Calculated properties

Q: What does r²SCAN give for a V_Mg× center in CaFMgO₄P (C2/c) (supercell of 48 atoms)?
A: The net spin magnetic moment per cell is 2 μ_B and the largest local spin magnetic moment μ_spin is 0.319 μ_B.

Task: estimate the WC result for GeOs (P2₁3) (remark: doubtful: it includes the strain energy of another functional's geometry).
Answer: formation energy 0.08 eV/atom

Q: What does vdW-DF3-opt2 give for a (1 0 0)-oriented surface of BiIn₂Ti₅ (I4/mmm) (10.4 Å thick film)?
A: The density of states within about 0.2 eV of the Fermi energy is 1.111 states/eV per atom.

Task: estimate the LDA result for GaIn₅S₂Se₄ (P3m1).
Answer: theoretical width of the largest electronic gap close to E_F 0.339 eV and theoretical E_LUMO − E_HOMO 0.339 eV

Task: estimate the r²SCAN+rVV10 result for a neutral Zr-on-Ni antisite (site 2 of 4) in ZrNi8Zn3 (P3m1) (36-atom cell, from the pure elements).
Answer: E_form -0.58 eV

Q: What does r²SCAN0 give for CdMgO₈Zn₆ (P3m1)?
A: The theoretical width of the largest electronic gap close to E_F is 3.489 eV and the theoretical E_LUMO − E_HOMO is 3.489 eV.

Q: What does r²SCAN give for a two-dimensional structure of Cr₂PdTe₆ (P-31m) (2-layer-thick film)?
A: The theoretical band-gap energy is 0.00 eV.

Task: estimate the HSE06 result for a Mn_Au center in AuNa₃O₂ (P4₂/mnm) (1/8 substitution).
Answer: cell length a 9.699 Å, lattice parameter c 4.583 Å, average distance from the dopant site to its 2 nearest neighbors 1.833 Å and lattice volume change on a per-atom basis 0.015 %

Q: What does HSE06 give for a C_Ge center in GeSi₆Sn (Pmm2) (1/4 substitution)?
A: The substitutional energy is 1.81 eV.

Task: estimate the LDA result for a (1 0 0)-oriented surface of Au₅Cu₄Ga₂ (C2/m) (12.8 Å thick film) (remark: doubtful: it includes the strain energy of another functional's geometry).
Answer: γ_surf 1.75 J m⁻²

Task: estimate the MACE-MPA-0 (machine-learned potential) result for a Co_Ir center (next to 12 Ir) in Ir₇Mo (Fm-3m) (1/28 substitution).
Answer: substitutional energy 0.02 eV

Task: estimate the PBEsol result for the (0001) surface of Pd2Ag7 (P-31m) (6.9 Å film) (remark: doubtful).
Answer: density of states within about 0.2 eV of the Fermi energy 0.459 states/eV per atom

Q: What does TASK give for a (1 1 0)-oriented surface of C₂SiTi (Pmc2₁) (11.4 Å thick film)?
A: The valence band maximum below the vacuum level is 4.14 eV.

Task: estimate the PBEsol result for a (1 1 0)-oriented surface of AgMg₅Sn₄ (P4/mmm) (4.7 Å thick film).
Answer: theoretical band-gap energy 0.00 eV

Task: estimate the r²SCAN result for a Sn_Se× center (next to 2 In and 2 Sn) in In₃Se₈Sn₃ (R-3m) (supercell of 28 atoms).
Answer: density of states within about 0.4 eV of the Fermi energy 0.171 states/eV per atom

Task: estimate the HSEsol result for an Au_Ga center in NaCl-type gallium(II) telluride (1/16 substitution).
Answer: density of states within about 0.4 eV of the Fermi energy 0.313 states/eV per atom

Task: estimate the optPBE-vdW result for a (1 0 1)-oriented surface of Hf₂Si₂W (P4/mbm) (13.0 Å thick film).
Answer: vacuum work function 4.01 eV

Q: What does LDA give for Na2TaNbO6 (R3)?
A: The formation energy is -2.94 eV/atom.

Task: estimate the r²SCAN result for a (0 0 1)-oriented surface of HfIn₂ (I4₁/amd) (20.1 Å thick film).
Answer: mean distance to the closest neighbouring atom 3.026 Å, height difference between the highest and lowest nuclei in the film 18.65 Å and minimum interatomic distance 2.971 Å

Task: estimate the PBEsol result for Te substituting for As (site 1 of 2) in In3PAsSb (Pm) (1 in 4) (remark: doubtful).
Answer: substitutional energy 0.24 eV

Q: What does r²SCAN give for a Pb_In center (site 3 of 6) in AlAs₄In₆Sb₃ (Cm) (1/18 substitution) (remark: doubtful)?
A: The substitutional energy is 1.12 eV.

Q: What does PBEsol give for the (11-20) surface of Mn6CN2 (P-31m) (7.1 Å film)?
A: The mean distance to the closest neighbouring atom is 1.889 Å, the height difference between the highest and lowest nuclei in the film is 5.955 Å and the minimum interatomic distance is 1.869 Å.

Q: What does HSE06+D3(BJ) give for S₃Se₇Sn₃Zr₂ (P1)?
A: The theoretical width of the largest electronic gap close to E_F is 0.635 eV and the theoretical E_LUMO − E_HOMO is 0.635 eV.

Q: What does HSE12 give for HfSe₄Ti (C2/m)?
A: The theoretical min. direct gap is 0.714 eV.